polar o-phase (Pca21) ZrO2 containing uncompensated O vacancies at a site concentration of 1.56%, lattice-matched to the (001) plane of the polar phase at 0% biaxial strain, in its own lowest-energy orientation, Zr32O63 supercell by r2SCAN+rVV10 -> mean Bader charge of Zr 2.65 e, mean Bader charge of O -1.35 e